Calculated properties

GaAl₇As₄Sb₄ (space group Cm), -1.5% isotropic strain within the (100) plane by optB88-vdW -> mean electron effective mass 0.14 m_e
SrGa2HfO6 (space group R32) by DFT-PBEsol -> mean electron effective mass 0.44 m_e
spinel MgGa₂O₄ (space group Fd-3m), -3% (001) biaxial strain, out-of-plane dimension fixed by DFT-PBE -> mean electron effective mass 0.29 m_e
LuIn2GaO6 (space group R3) by DFT-PBEsol -> mean electron effective mass 0.23 m_e
Sr2TiSnO6 (space group P4mm) by TPSS -> mean electron effective mass 2.95 m_e
MgAl₂TiO₆ (space group R-3) by revPBE (remark: doubtful) -> mean electron effective mass 2.77 m_e
NaLaHfZrO₆ (space group F-43m) by DFT-PBE -> mean electron effective mass 3.13 m_e
Ba₄Ti₃O₁₀ (space group Cmce), uniaxial [010] strain of +2.4%, laterally clamped by DFT-PBEsol -> mean electron effective mass 0.65 m_e